DFT results

Ia-3 La2O3(110) on P31c Si3N4(10-10) was studied in r2SCAN+rVV10, where its work of separation equals 2.50 J/m², its shortest distance across equals 1.63 Å and its interface dipole equals -3.03 eV.
Within r2SCAN+rVV10, hexagonal Si$_{3}$N$_{4}$(11$\bar{2}$0) deposited on tetragonal ZnSnAs$_{2}$(101) is found to have a work of separation of 2.07 J/m², a shortest distance across of 1.88 Å and an interface dipole of 0.582 eV.
Within r2SCAN+rVV10, cubic Al(100) deposited on cubic CaSe(100) (remark: this method failed a lab check: work of separation) is found to have a work of separation of 0.559 J/m².
cubic Mo(100) deposited on hexagonal Ru(0001) was studied in r2SCAN+rVV10, where its work of separation equals 5.12 J/m², its shortest distance across equals 2.49 Å and its contact potential equals -1.26 eV.
Ia-3 In2O3(110) on Ia-3 Dy2O3(110) was studied in r2SCAN+rVV10, where its work of separation equals 3.01 J/m², its shortest distance across equals 2.14 Å and its interface dipole equals 1.56 eV.
Within r2SCAN+rVV10, Fm-3m ZrO2(111) on P42/nmc HfO2(101) is found to have a work of separation of 2.87 J/m², a shortest distance across of 2.07 Å and an interface dipole of -0.139 eV.
Within r2SCAN+rVV10, cubic AuZn(110) deposited on cubic SrS(100), fit 2 (remark: this method failed a lab check: work of separation) is found to have a work of separation of 0.881 J/m².
Fm-3m ErSb(100) on Fm-3m Cu(111) was studied in r2SCAN+rVV10, where its work of separation equals 1.94 J/m², its shortest distance across equals 2.61 Å and its contact potential equals -0.800 eV.